Simulation summary

Q: What does r2SCAN+rVV10 give for SiTeS in P21/c?
A: The cell volume per atom is 28 A^3/atom.